DFT results

Task: estimate the harmonic transition-state theory on optB88-vdW//rev-vdW-DF2 result for the reaction (CH3)3CNH2* → CH3C(CH2)(CH3)NH2* + H* on Rh(111) precovered with 9.9 F per nm² (1.01 nm² cell) (remark: the same calculation in rev-vdW-DF2 missed its lab check on clean surfaces' barriers; any barrier to entering the layer is left out; may be too fast, as any rise to the separated fragments isn't counted).
Answer: log10 of the reaction probability per collision from the gas (300 °C, if the layer doesn't block it) 0.0

Task: estimate the harmonic transition-state theory on rev-vdW-DF2 result for the bond-breaking step N₂O* → NO* + nitrogen adatom on molybdenum (110) with a preadsorbed CH₂CHCHCH₂ density of 1.8 nm⁻² (A = 1.12 nm²) (remark: this method missed its lab check on clean surfaces' barriers; the layer has a lower arrangement that the search missed; the layer rearranges into a higher form than its reference, and a lower one may exist).
Answer: log10 of the reaction probability per collision from the gas (300 °C, if the layer doesn't block it) 0.0

Q: What does harmonic transition-state theory on rev-vdW-DF2 give for RuOF₄(ads) → RuOF₃(ads) + F(ads) on Ru(0001) at an O precoverage of 9.8 nm⁻² (A = 1.02 nm²) (remark: this method missed its lab check on clean surfaces' barriers; the barrier may be too high, as the path starts above the reactants' lowest state; the layer rearranges into a higher form than its reference, and a lower one may exist; the path may rise further; only an estimate, as no saddle converged; may be too fast, as any rise to the separated fragments isn't counted)?
A: The log10 of the reaction probability per collision from the gas (300 °C, if the layer doesn't block it) is 0.0.